Computed values

* CHOH adsorbed on Rh(111) already carrying 9.9 F adatoms per square nanometre, simulation cell of 1.01 nm² in the surface plane: rev-vdW-DF2 q_ads (Bader) 0.32 e, adsorption-induced work function change -0.36 eV, highest harmonic wavenumber of the adsorbate 2805 cm^-1
* zero-bias MIM junction of FE Hf0.5Zr0.5O2(001) (Pca2_1) with W(110) on both sides, 8 cation planes thick, ordered alloy, bcc W strained to fit the film, abrupt single-domain model, polarization counted from cubic fluorite, with Sr in place of all the outermost cations and 1 O removed for each outermost cation at its top interface, polarized toward the top interface: PBEsol on r²SCAN+rVV10 geometries (remark: not checked against measurements; the film became distorted at an interface) n-type Schottky barrier shift at the top interface with respect to the stoichiometric case 0.55 eV
* Cu (space group Fm-3m, cubic), substitutional iridium impurity, 108 atoms in the defect-free supercell: r²SCAN μ(Ir) 0.00 μ_B
* zinc-blende AsGa (space group F-43m, cubic), tungsten interstitial defect, charge +1, spin 1/2, about C3v symmetry, nucleus: Ga with 4 As at 2.44 to 2.46 Å, 4.73 Å from the atom with the most spin, mean of 3 alike: PBEsol on HSE06 geometries spin density integrated over the atom's Voronoi cell 0.005 electrons